Calculated properties

ωB97M-V//r2SCAN+rVV10 predicts that the reaction Hf-O-H* + SiH(NMe2)3 → Hf-O-SiH(NMe2)2* + HNMe2 (next cycle's ligand exchange; following O-H* + HfCl4 → O-HfCl3* + HCl and then O-HfCl3* + H2O → O-HfCl2(OH)* + HCl and then O-HfCl2(OH)* + H2O → O-HfCl(OH)2* + HCl and then O-HfCl(OH)2* + H2O → O-Hf(OH)3* + HCl; the grafted Hf is bonded to one O and one OH of the surface) on SiO<sub>2</sub>(101) surface (α-cristobalite) bearing 4.9 OH/nm² as single silanols (1.63 nm² supercell) (remark: r2SCAN+rVV10 missed its lab check on barriers) has an activation barrier (from the adsorbed state) of 0.46 eV, a transition-state energy (relative to the separated reactants) of -0.66 eV, a reverse barrier (from the adsorbed products) of 1.12 eV and an overall barrier (largest rise from any state to a later one, desorption included) of 0.60 eV. HSE06-D3(BJ)//r2SCAN+rVV10 predicts that the reaction Si-H* + Ge2H6 → Si-GeH3* + GeH4 on H/Si(100)-(2×1) at one H per dimer atom (surface cell area 1.18 nm²) (remark: r2SCAN+rVV10 missed its lab check on barriers) has an activation barrier (from the adsorbed state) of 2.45 eV and a transition-state energy (relative to the separated reactants) of 1.90 eV.